First-principles data

Ba2Fe(HP2O7)(P2O7) (space group P1) / r2SCAN+U / formation energy: -2.64 eV per atom
Ce2RuAl (space group P63cm) / DFT (r2SCAN) / formation energy: -0.53 eV per atom
La2PdAu3As4 (space group P-4m2) / DFT (r2SCAN) / formation energy: -0.71 eV per atom
Li3MnCl6 (space group P21/c) / r2SCAN+U / formation energy: -1.70 eV per atom
Rb3PuO4(OH)2·3H2O (space group C2/c) / r2SCAN+U / formation energy: -1.62 eV per atom
Y3PdCu2 (space group Cmmm) / DFT (r2SCAN) / formation energy: -0.44 eV per atom
Hg2In2Cl3 (space group P-1) / r2SCAN+rVV10 / formation energy: -0.75 eV per atom
K3NpMo2O10 (space group P-1) / r2SCAN+U / formation energy: -2.43 eV per atom
V4MnRu5 (space group P4/mmm) / DFT (r2SCAN) / formation energy: -0.32 eV per atom
Sr2Cu3Al6 (space group P-62m) / DFT (r2SCAN) / formation energy: -0.24 eV per atom
Sc5TiAg4 (space group P4/mmm) / DFT (r2SCAN) / formation energy: -0.19 eV per atom
Cs3TlMg2Br8 (space group P-3m1) / r2SCAN+rVV10 / formation energy: -1.72 eV per atom